First-principles data

r2SCAN meta-GGA gives HfZn2In (#123) an ε2 at 0.5 eV excluding the intraband (Drude) term of 17, an ε2 at 0.75 eV excluding the intraband (Drude) term of 18, an ε2 at 1 eV excluding the intraband (Drude) term of 18, an ε2 at 1.25 eV excluding the intraband (Drude) term of 19, an ε2 at 1.5 eV excluding the intraband (Drude) term of 17 and an ε2 at 2 eV excluding the intraband (Drude) term of 23.
r2SCAN meta-GGA predicts that Mg3Ni6Si5 (#59) has an ε2 at 3 eV excluding the intraband (Drude) term of 12 and an ε2 at 5 eV excluding the intraband (Drude) term of 7.5.